| formula | space group | case | experiment | theory | remark | result |
|---|---|---|---|---|---|---|
| Mo3Ge2 | Cmme | - | - | r2SCAN | - | energy of formation -0.05 eV/atom |
| Bi2GaSnTe6 | P-1 | - | - | r2SCAN+rVV10 | - | volume 34.3 Å³/atom |
| Co2ZrGe(331) surface | Fm-3m | - | - | r2SCAN | - | surface energy 2.17 J/m2 |
| Cr3Mn3In2 | P4mm | - | - | r2SCAN | the magnetic order is undecided | largest atomic moment 3.84 μB; magnetisation 0.04 T; size of the spin polarisation at Fermi level 3 % |
| Ba3Ti2O7 | Fmm2 | - | - | AFQMC on the volume (with the RPA's size correction) | - | bulk modulus by AFQMC 103 GPa; volume by AFQMC 14.34 Å³ per atom; correction by AFQMC to the volume -0.4 % |
| Be2GeON2 | P3m1 | - | - | r2SCAN | - | density 4.35 g/cm³; energy above competing phases 181 meV/atom; cohesive energy 5.30 eV/atom |
| CsSc3In3(NO2)F20 | P-1 | - | - | r2SCAN | - | shear modulus 20 GPa; Young's modulus 48 GPa |
| Ni9Ge | P4/m | double counting: fixed, bands: pbesol, kelvin: 600 | - | PBEsol+DMFT at 600 K with a fixed double counting, paramagnetic | - | paramagnet's gap by DMFT 0.0 eV; mass enhancement by DMFT 1.85; electronic heat capacity coefficient γ by DMFT, per formula unit 85.8 mJ/(mol K²); paramagnet's largest lasting local moment along one axis by DMFT 0.28 μB; largest instantaneous local moment along one axis by DMFT 1.04 μB |
| InGaGe2Te | I-4m2 | - | - | r2SCAN+rVV10 | - | energy of formation -0.13 eV/atom |
| Tl4In2Se5(11-1) surface | P2_1/c | - | - | r2SCAN+rVV10 | perhaps lowered by a distortion | surface energy 0.31 J/m2 |
| TaNb2Se5 | P6_3/mmc | - | - | r2SCAN+rVV10 | - | density 7.49 g/cm³; energy above competing phases 96 meV/atom; cohesive energy 5.34 eV/atom; states at Fermi level 0.17 per eV per atom |
| Tl5PbSi3 | P-3m1 | - | - | r2SCAN | - | volume 27.7 Å³/atom |
| AgFeF5 | P-1 | - | - | r2SCAN+U | - | shear modulus 23 GPa; Young's modulus 57 GPa |
| Cu2MgIn2S5 | Cm | (71-2) surface | - | r2SCAN | - | surface energy 0.57 J/m2 |
| Ti2Si2O7 | C2/m | - | - | r2SCAN+U | - | density 3.60 g/cm³; energy above competing phases 3 meV/atom |
| Cd3RhO6 | Ia-3 | - | - | r2SCAN | - | largest atomic moment 0.98 μB; magnetisation 0.00 T; lead of parallel spins over the best other order -46 meV per magnetic atom |
| TiVCo | P4/nmm | - | - | r2SCAN | - | net moment 0.00 μB/atom |
| VSb3S6 | C2/m | - | - | r2SCAN+rVV10 | the magnetic order is undecided | net moment 0.20 μB/atom |
| CaCo3Cu5 | P3m1 | - | - | r2SCAN | the magnetic order is undecided | net moment 0.60 μB/atom |
| Fe2O3 | I41/amd | - | Fe2O3 (hematite, R-3c): formation enthalpy = -196.5 kcal/mol, or -1.704 eV/atom (298 K) | r2SCAN+U | - | energy of formation -1.60 eV/atom |
| AlNb2O6 | P42/mnm | (110) surface | - | r2SCAN | - | surface energy 0.74 J/m2 |
| CaScSiO4F | P2_12_12_1 | - | - | r2SCAN | - | density 3.38 g/cm³; cohesive energy 6.38 eV/atom |
| K14AgBiO4(PO4)4(1-11) surface | P1 | - | - | r2SCAN | perhaps lowered by a distortion | surface energy 0.33 J/m2 |
| ReRuIr2 | Cmcm | - | - | r2SCAN | - | bulk modulus 385 GPa |
| FeScSe3 | P-1 | - | - | r2SCAN+rVV10 | - | net moment 0.00 μB/atom |
| VRu3Ge2(001) surface | P4/nmm | - | - | r2SCAN | - | work function 4.69 eV |
| LiScMg2Cr4Si4 | P4mm | double counting: fixed, bands: r2scan, kelvin: 600 | - | r2SCAN+DMFT at 600 K with a fixed double counting | - | magnetic ions' share of the states at the poorer edge of the gap by DMFT, taken as 0 if there is no gap or a wide band sets it 0.00 % |
| NiGaTe2 | P3m1 | - | - | r2SCAN+rVV10 | - | energy of formation -0.31 eV/atom |
| Zn5N3 | C2/m | - | - | r2SCAN | - | volume 12.9 Å³/atom |
| SrCrO2 | P4/mmm | - | - | r2SCAN+U | - | shear modulus 83 GPa; Young's modulus 202 GPa |
| YCoSi | P63/mmc | - | - | r2SCAN | - | density 5.44 g/cm³; energy above competing phases 140 meV/atom; cohesive energy 5.08 eV/atom; states at Fermi level 0.76 per eV per atom |
| NaBaB11C | Imm2 | - | - | diffusion Monte Carlo on cohesion (with LDA's fixed nodes) | - | cohesive energy by diffusion Monte Carlo 5.77 eV per atom |